La2Al2Se in R-3m | r²SCAN+rVV10 | plasma frequency: 2.60 eV | Fermi velocity vF (rms): 3.84 ×10⁵ m/s | ρ0λ product: 30.7 ×10⁻¹⁶ Ω m² | minimum plasma energy ħω_p: 2.56 eV | maximum Drude plasma frequency: 2.68 eV | product of resistivity and electron mean free path along the most favourable axis: 30.3 ×10⁻¹⁶ Ω m²
NiPd14Sb in No. 38 | r2SCAN meta-GGA | plasma frequency: 3.19 eV | Fermi velocity vF (rms): 2.32 ×10⁵ m/s | ρ0λ product: 13.8 ×10⁻¹⁶ Ω m² | minimum plasma energy ħω_p: 2.55 eV | maximum Drude plasma frequency: 3.64 eV | product of resistivity and electron mean free path along the most favourable axis: 10.5 ×10⁻¹⁶ Ω m²
Zr2Co3Pt in R-3m | r2SCAN meta-GGA | plasma frequency: 2.99 eV | Fermi velocity vF (rms): 2.51 ×10⁵ m/s | ρ0λ product: 15.6 ×10⁻¹⁶ Ω m² | minimum plasma energy ħω_p: 2.97 eV | maximum Drude plasma frequency: 3.01 eV | product of resistivity and electron mean free path along the most favourable axis: 14.4 ×10⁻¹⁶ Ω m²
Fe2Rh in No. 63 | r2SCAN meta-GGA | plasma frequency: 5.63 eV | Fermi velocity vF (rms): 6.43 ×10⁵ m/s | ρ0λ product: 12.3 ×10⁻¹⁶ Ω m² | minimum plasma energy ħω_p: 5.34 eV | maximum Drude plasma frequency: 5.78 eV | product of resistivity and electron mean free path along the most favourable axis: 11.8 ×10⁻¹⁶ Ω m²
CaMg2Au2Zn2 in R-3m | r2SCAN meta-GGA | plasma frequency: 6.15 eV | Fermi velocity vF (rms): 8.41 ×10⁵ m/s | ρ0λ product: 11.8 ×10⁻¹⁶ Ω m² | minimum plasma energy ħω_p: 4.66 eV | maximum Drude plasma frequency: 6.78 eV | product of resistivity and electron mean free path along the most favourable axis: 10.0 ×10⁻¹⁶ Ω m²
Hf4CoNi3 in Pmm2 | r2SCAN meta-GGA | plasma frequency: 3.00 eV | Fermi velocity vF (rms): 2.85 ×10⁵ m/s | ρ0λ product: 17.0 ×10⁻¹⁶ Ω m² | minimum plasma energy ħω_p: 2.83 eV | maximum Drude plasma frequency: 3.22 eV | product of resistivity and electron mean free path along the most favourable axis: 14.9 ×10⁻¹⁶ Ω m²
NbV2Mo in Pmma | r2SCAN meta-GGA | plasma frequency: 5.70 eV | Fermi velocity vF (rms): 4.27 ×10⁵ m/s | ρ0λ product: 7.05 ×10⁻¹⁶ Ω m² | minimum plasma energy ħω_p: 3.96 eV | maximum Drude plasma frequency: 7.17 eV | product of resistivity and electron mean free path along the most favourable axis: 4.65 ×10⁻¹⁶ Ω m²
Ti2Ni2In in P42/mnm | r2SCAN meta-GGA | plasma frequency: 2.97 eV | Fermi velocity vF (rms): 2.83 ×10⁵ m/s | ρ0λ product: 16.6 ×10⁻¹⁶ Ω m² | minimum plasma energy ħω_p: 2.20 eV | maximum Drude plasma frequency: 4.10 eV | product of resistivity and electron mean free path along the most favourable axis: 9.29 ×10⁻¹⁶ Ω m²
Ga2Ru4ScZn in No. 123 | r2SCAN meta-GGA | plasma frequency: 5.02 eV | Fermi velocity vF (rms): 4.23 ×10⁵ m/s | ρ0λ product: 9.00 ×10⁻¹⁶ Ω m² | minimum plasma energy ħω_p: 4.64 eV | maximum Drude plasma frequency: 5.20 eV | product of resistivity and electron mean free path along the most favourable axis: 8.31 ×10⁻¹⁶ Ω m²
AgNb2Pt9 in No. 123 | r2SCAN meta-GGA | plasma frequency: 3.01 eV | Fermi velocity vF (rms): 3.46 ×10⁵ m/s | ρ0λ product: 21.3 ×10⁻¹⁶ Ω m² | minimum plasma energy ħω_p: 2.70 eV | maximum Drude plasma frequency: 3.16 eV | product of resistivity and electron mean free path along the most favourable axis: 20.5 ×10⁻¹⁶ Ω m²
Mn4S8Zn in No. 216 | r2SCAN meta-GGA | plasma frequency: 2.13 eV | Fermi velocity vF (rms): 3.10 ×10⁵ m/s | ρ0λ product: 36.6 ×10⁻¹⁶ Ω m² | current spin polarization: 100 %
Ca5Ir in Pnma | r2SCAN meta-GGA | plasma frequency: 2.44 eV | Fermi velocity vF (rms): 3.51 ×10⁵ m/s | ρ0λ product: 30.5 ×10⁻¹⁶ Ω m² | minimum plasma energy ħω_p: 2.42 eV | maximum Drude plasma frequency: 2.46 eV | product of resistivity and electron mean free path along the most favourable axis: 29.5 ×10⁻¹⁶ Ω m²
LaMnO4Sr in No. 63 | r²SCAN+U | plasma frequency: 1.45 eV | Fermi velocity vF (rms): 2.75 ×10⁵ m/s | ρ0λ product: 83.1 ×10⁻¹⁶ Ω m² | minimum plasma energy ħω_p: 0.41 eV | maximum Drude plasma frequency: 1.76 eV | product of resistivity and electron mean free path along the most favourable axis: 57.9 ×10⁻¹⁶ Ω m²
FeMnTi6 in No. 139 | r2SCAN meta-GGA | plasma frequency: 3.12 eV | Fermi velocity vF (rms): 2.75 ×10⁵ m/s | ρ0λ product: 15.2 ×10⁻¹⁶ Ω m² | minimum plasma energy ħω_p: 2.12 eV | maximum Drude plasma frequency: 3.52 eV | product of resistivity and electron mean free path along the most favourable axis: 11.9 ×10⁻¹⁶ Ω m²
Ga9La3Pt2 in No. 71 | r2SCAN meta-GGA | plasma frequency: 3.45 eV | Fermi velocity vF (rms): 5.26 ×10⁵ m/s | ρ0λ product: 23.0 ×10⁻¹⁶ Ω m² | minimum plasma energy ħω_p: 2.55 eV | maximum Drude plasma frequency: 3.94 eV | product of resistivity and electron mean free path along the most favourable axis: 18.1 ×10⁻¹⁶ Ω m²
Ca4RhSb in No. 15 | r2SCAN meta-GGA | plasma frequency: 1.78 eV | Fermi velocity vF (rms): 3.22 ×10⁵ m/s | ρ0λ product: 53.0 ×10⁻¹⁶ Ω m² | minimum plasma energy ħω_p: 1.35 eV | maximum Drude plasma frequency: 2.09 eV | product of resistivity and electron mean free path along the most favourable axis: 38.8 ×10⁻¹⁶ Ω m²
AlZr in No. 57 | r2SCAN meta-GGA | plasma frequency: 2.25 eV | Fermi velocity vF (rms): 2.65 ×10⁵ m/s | ρ0λ product: 27.4 ×10⁻¹⁶ Ω m² | minimum plasma energy ħω_p: 1.81 eV | maximum Drude plasma frequency: 2.95 eV | product of resistivity and electron mean free path along the most favourable axis: 16.7 ×10⁻¹⁶ Ω m²
CuSiY2 in No. 38 | r2SCAN meta-GGA | plasma frequency: 2.51 eV | Fermi velocity vF (rms): 2.80 ×10⁵ m/s | ρ0λ product: 23.3 ×10⁻¹⁶ Ω m² | minimum plasma energy ħω_p: 1.93 eV | maximum Drude plasma frequency: 3.29 eV | product of resistivity and electron mean free path along the most favourable axis: 14.2 ×10⁻¹⁶ Ω m²
AgAl2La6 in No. 71 | r2SCAN meta-GGA | plasma frequency: 1.80 eV | Fermi velocity vF (rms): 2.00 ×10⁵ m/s | ρ0λ product: 33.0 ×10⁻¹⁶ Ω m² | minimum plasma energy ħω_p: 1.38 eV | maximum Drude plasma frequency: 2.05 eV | product of resistivity and electron mean free path along the most favourable axis: 25.2 ×10⁻¹⁶ Ω m²
BaScSi in No. 129 | r2SCAN meta-GGA | plasma frequency: 2.07 eV | Fermi velocity vF (rms): 3.34 ×10⁵ m/s | ρ0λ product: 39.5 ×10⁻¹⁶ Ω m² | minimum plasma energy ħω_p: 2.02 eV | maximum Drude plasma frequency: 2.09 eV | product of resistivity and electron mean free path along the most favourable axis: 39.5 ×10⁻¹⁶ Ω m²
AlGa6Zn2 in No. 146 | r2SCAN meta-GGA | plasma frequency: 7.21 eV | Fermi velocity vF (rms): 9.97 ×10⁵ m/s | ρ0λ product: 10.3 ×10⁻¹⁶ Ω m² | minimum plasma energy ħω_p: 6.84 eV | maximum Drude plasma frequency: 7.38 eV | product of resistivity and electron mean free path along the most favourable axis: 9.83 ×10⁻¹⁶ Ω m²
KPdBrF2 in Cmcm | r2SCAN meta-GGA | plasma frequency: 3.95 eV | Fermi velocity vF (rms): 7.38 ×10⁵ m/s | ρ0λ product: 24.0 ×10⁻¹⁶ Ω m² | maximum Drude plasma frequency: 4.87 eV | product of resistivity and electron mean free path along the most favourable axis: 15.8 ×10⁻¹⁶ Ω m²
Sc5CSe4 in I4/m | r2SCAN meta-GGA | plasma frequency: 3.29 eV | Fermi velocity vF (rms): 4.12 ×10⁵ m/s | ρ0λ product: 21.2 ×10⁻¹⁶ Ω m² | minimum plasma energy ħω_p: 2.64 eV | maximum Drude plasma frequency: 4.31 eV | product of resistivity and electron mean free path along the most favourable axis: 14.1 ×10⁻¹⁶ Ω m²
Mn8N in No. 136 | r2SCAN meta-GGA | plasma frequency: 3.52 eV | Fermi velocity vF (rms): 3.24 ×10⁵ m/s | ρ0λ product: 14.4 ×10⁻¹⁶ Ω m² | minimum plasma energy ħω_p: 3.00 eV | maximum Drude plasma frequency: 4.39 eV | product of resistivity and electron mean free path along the most favourable axis: 10.1 ×10⁻¹⁶ Ω m²